Computed values

We ran DFT-PBEsol on Ga₂Al₄P₃Sb₃ (Pm) and found that its hole mass (harmonic mean over directions) is 0.191 m_e, its shear modulus (Hill average) is 36.51 GPa, its Young's modulus (Hill average) is 92.40 GPa, its highest zone-centre vibration of the computed cell is 413.5 cm⁻¹, its Poisson's ratio (Hill average) is 0.266 and its Vickers hardness (empirical estimate) is 5.513 GPa.